First-principles data

Crystal  System  Functional  Remark  Result
SiO2/Si(001) (model 3)  Si atom (bonded to 1 H at 1.48 Å and 3 Si at 2.32 to 2.33 Å; bonded to the added H; 2.0 Å into the Si from the interface) at a Si vacancy with added 2 H (charge 0; 3.4 Å into the Si from the interface) in a stack  PBEsol ΔSCF on HSE06 geometries  atoms' shifts narrowly missed their lab check; one small model of the interface; the frozen core made Si's shifts 12% too large in test molecules  EB(Si 2p, with defect) − EB(Si 2p, same atom without defect) -0.04 eV; Si 2p chemical shift due to initial-state effects, relative to the same atom in the defect-free system -0.22 eV; Si 2p ΔBE, final-state part (with defect minus without, same atom) 0.18 eV
4H-silicon carbide  Al(Si)–V(C) center, 4H polytype, charge -1, on the C site with 4 Si at 1.88 to 1.90 Å and the Si site with 4 C at 1.88 to 1.89 Å, atom: Si with 3 C at 1.88 to 1.94 Å, 1.9 Å from the defect  HSE06 ΔSCF on r2SCAN geometries  such values missed their lab check; the ground state's spin is unsure; the frozen core may make Si's shifts 10 to 20% too large  Si 2p binding energy shift with respect to the corresponding site in the pristine bulk -1.50 eV; ΔEB(Si 2p) relative to the perfect-crystal Si site average -1.48 eV
Si3N4 on Si(111)  Si atom (bonded to 3 N at 1.76 to 1.87 Å and 1 Si at 2.50 Å; 2.1 Å from the defect's centre; 1.1 Å into the amorphous Si3N4 from the interface) at an N vacancy (charge -1; 1.2 Å into the amorphous Si3N4 from the interface) in a stack  r2SCAN ΔSCF on HSE06 geometries  atoms' shifts narrowly missed their lab check; one small model of the interface; the frozen core made Si's shifts 12% too large in test molecules; includes this model's interface dipole  Si 2p CLS vs. the average BE inside defect-free Si 0.64 eV
SiO2/4H-SiC stack with (0001) and (000-1) interfaces  Si atom (bonded to 3 C at 1.83 to 1.88 Å and 1 N at 1.90 Å; bonded to the added N; 1.0 Å into the 4H-SiC from the interface at the Si face (0001) of 4H-SiC) at a C dangling bond (backed by three Si, a C adatom over a second-layer C) with N in place of the C (charge +2; 0.1 Å into the 4H-SiC from the interface at the Si face (0001) of 4H-SiC) in a stack  PBEsol ΔSCF on HSE06 geometries  atoms' shifts narrowly missed their lab check; one small model of the interface; a final state kept from drawing electrons into an empty level; the frozen core made Si's shifts 12% too large in test molecules  EB(Si 2p, with defect) − EB(Si 2p, same atom without defect) 2.00 eV; Si 2p chemical shift due to initial-state effects, relative to the same atom in the defect-free system 2.09 eV; Si 2p ΔBE, final-state part (with defect minus without, same atom) -0.09 eV
a-HfO2 on a-SiO2  Si atom (bonded to 4 O at 1.59 to 1.71 Å; 3.8 Å from the defect's centre; 0.9 Å into the amorphous SiO2 from the interface) at interstitial O (charge 0; 0.7 Å into the amorphous SiO2 from the interface) in a stack  HSE06 ΔSCF  atoms' shifts narrowly missed their lab check; one small model of the interface; includes a wider rearrangement of the stack; atoms move off their sites; the frozen core made Si's shifts 12% too large in test molecules  ΔEB(Si 2p) referenced to the average line position inside the a-SiO2 layer without the defect -0.47 eV
HfO2/SiO2 on Si0.75Ge0.25(001) strained to Si  Si atom (bonded to 1 F at 1.61 Å, 2 Ge at 2.34 to 2.35 Å and 1 Si at 2.42 Å; bonded to the added F; 0.7 Å into the Si0.75Ge0.25 from the Si0.75Ge0.25/SiO2 interface at the channel's lower face) at a Si dangling bond (backed by two Ge and one Si) with added F (charge 0; at the Si0.75Ge0.25/SiO2 interface at the channel's lower face) in a stack  r2SCAN ΔSCF on HSE06 geometries  atoms' shifts narrowly missed their lab check; one small model of the interface; the alloy is an ordered stand-in; the frozen core made Si's shifts 12% too large in test molecules  EB(Si 2p, with defect) − EB(Si 2p, same atom without defect) 1.06 eV
coherent epitaxial Si0.5Ge0.5 film on Si(001)  Si atom (bonded to 4 Si at 2.35 to 2.62 Å; 2.1 Å from the defect's centre; 0.7 Å into the Si from the interface) at a Si vacancy (charge -2; 2.0 Å into the Si from the interface) in a stack  PBEsol ΔSCF on HSE06 geometries  atoms' shifts narrowly missed their lab check; one small model of the interface; the frozen core made Si's shifts 12% too large in test molecules; includes this model's interface dipole  Si 2p CLS vs. the mean BE in the defect-free Si0.5Ge0.5 interior -0.72 eV; Si 2p binding energy shift due to initial-state effects, relative to the line averaged over the Si0.5Ge0.5 interior before the defect is introduced -0.60 eV; screening contribution to the Si 2p core-level shift, referenced to the average inside the Si0.5Ge0.5 without the defect -0.12 eV
a-SiO2 on a-InGaZnO4  Si atom (bonded to 1 F at 1.57 Å and 3 O at 1.60 to 1.61 Å; bonded to the added F; 5.6 Å into the amorphous SiO2 from the other interface) at an O vacancy with added F (charge +1; 5.7 Å into the amorphous SiO2 from the interface) in a stack  r2SCAN ΔSCF on HSE06 geometries  atoms' shifts narrowly missed their lab check; one small model of the interface; the frozen core made Si's shifts 12% too large in test molecules  EB(Si 2p, with defect) − EB(Si 2p, same atom without defect) 0.49 eV
amorphous SiO2 film with TaN(001) top and bottom electrodes and 4.0 × 10¹⁴ cm⁻² of extra oxygen  Si atom (bonded to 3 O at 1.63 to 1.65 Å and 1 N at 1.69 Å; bonded to the added N; 2.9 Å into the amorphous SiO2 from the electrode's outer plane) at interstitial N (2.0 Å into the amorphous SiO2 from the electrode's outer plane) in a stack  LAK ΔSCF on r2SCAN geometries  atoms' shifts narrowly missed their lab check; one small model of the interface; atoms move off their sites; the shift's zero is unsure by a few tenths of an eV; the frozen core made Si's shifts 12% too large in test molecules  EB(Si 2p) − ⟨EB⟩(Si 2p in defect-free amorphous SiO2, 3–5.5 Å from the metal) -1.62 eV
SiO2 on GaN(1-100)  Si atom (bonded to 2 O at 1.60 to 1.61 Å, 1 N at 1.84 Å and 1 Si at 2.48 Å; 1.5 Å from the defect's centre; 0.9 Å into the amorphous SiO2 from the interface) at an O vacancy (charge 0; 1.4 Å into the amorphous SiO2 from the interface) in a stack  PBEsol ΔSCF on HSE06 geometries  atoms' shifts narrowly missed their lab check; one small model of the interface; the frozen core made Si's shifts 12% too large in test molecules  EB(Si 2p, with defect) − EB(Si 2p, same atom without defect) -0.58 eV; Si 2p chemical shift due to initial-state effects, relative to the same atom in the defect-free system -0.09 eV; Si 2p ΔBE, final-state part (with defect minus without, same atom) -0.49 eV
Hf0.5Zr0.5O2/SiO2/Si(001)  Si atom (bonded to 4 O at 1.57 to 1.71 Å; 2.6 Å from the defect's centre; 0.5 Å into the amorphous Hf0.5Zr0.5O2 from the SiO2/Hf0.5Zr0.5O2 interface nearest the channel's lower face) at an O vacancy (charge +2; 1.7 Å into the amorphous SiO2 from the SiO2/Hf0.5Zr0.5O2 interface nearest the channel's lower face) in a stack  HSE06 ΔSCF  atoms' shifts narrowly missed their lab check; one small model of the interface; the frozen core made Si's shifts 12% too large in test molecules; includes this model's interface dipole  Si 2p CLS vs. the average BE inside defect-free Si 4.26 eV
Si4O5N2 on Si(001)  Si atom (bonded to 2 O at 1.64 to 1.69 Å and 2 N at 1.69 to 1.77 Å; bonded to the added N; 1.7 Å into the amorphous Si4O5N2 from the interface) at an O vacancy with added NH (charge 0; 0.2 Å into the amorphous Si4O5N2 from the interface) in a stack  PBEsol ΔSCF on HSE06 geometries  atoms' shifts narrowly missed their lab check; one small model of the interface; the frozen core made Si's shifts 12% too large in test molecules; includes this model's interface dipole  Si 2p CLS vs. the average BE inside defect-free Si 3.22 eV; initial-state contribution to the Si 2p core-level shift relative to the mean line position inside the defect-free Si 1.65 eV; Si 2p BE shift due to core-hole screening, relative to the mean line inside the Si in the absence of the defect 1.57 eV
SiO2/strained-Si0.5Ge0.5(001) (in-plane lattice constant of Si)  Si atom (bonded to 3 O at 1.62 to 1.65 Å and 1 Si at 2.56 Å; 1.3 Å from the defect's centre; 1.7 Å into the amorphous SiO2 from the interface) at an O vacancy (charge 0; 2.2 Å into the amorphous SiO2 from the interface) in a stack  r2SCAN ΔSCF on HSE06 geometries  atoms' shifts narrowly missed their lab check; one small model of the interface; the alloy is an ordered stand-in; the frozen core made Si's shifts 12% too large in test molecules; includes this model's interface dipole  Si 2p CLS vs. the mean BE in the defect-free Si0.5Ge0.5 interior 3.25 eV